DFT results

Q: What does r2SCAN shifted to the HSE06 gap with spin–orbit coupling give for Na2PbHfTe4 (P2/m)?
A: The α$_{dir}$(589 nm) is 25 per μm.

Q: What does r2SCAN+rVV10 shifted to the HSE06 gap give for LaInTe$_{2}$ (Amm2, no. 38)?
A: The energy at which direct absorption first reaches 10 per micrometre is 1.23 eV.